| Formula | Symmetry | Functional | Superconducting temperature by isotropic Eliashberg theory [K] |
|---|---|---|---|
| Ta₂Tc₅Ge₂ | P3m1 | isotropic Eliashberg theory in r2SCAN | 0.0 |